| crystal | space group | experiment | functional | result |
|---|---|---|---|---|
| AuMo4 | Fmmm | - | PBEsol | density of states within about 0.2 eV of the Fermi level 0.633 states/eV per atom |
| KO3Ta | Cmmm | KO3Ta (phase not stated): electron mass 0.8 m_e (n-type, slightly oxygen-deficient, from transport, transport measurements) | HSE06 | electron effective mass 0.47 m_e |